DFT results

[DFT-r2SCAN] orthorhombic MnCoSi (space group Pnma), (1 0 1) facet: adsorption energy of Cl by r2SCAN = -1.738 eV
[DFT-r2SCAN] rhombohedral MnCo2Al4 (space group R-3m), (0001) facet: adsorption energy of Cl by r2SCAN = -1.811 eV
[DFT-r2SCAN] orthorhombic FeAl3Si2 (space group Pbcn), (1 1 0) facet: adsorption energy of Cl by r2SCAN = -1.547 eV
[DFT-r2SCAN] Y2Co7B3 (space group P6/mmm), (0001) surface: adsorption energy of Cl by r2SCAN = -2.359 eV
[DFT-r2SCAN] Heusler Cu2TiIn (space group Fm-3m), (1 1 0) facet: adsorption energy of Cl by r2SCAN = -2.108 eV
[DFT-r2SCAN] tetragonal W2Si (space group I4/mcm), slab: large (remark: −2.59 eV on another face): adsorption energy of Cl by r2SCAN = -2.18 eV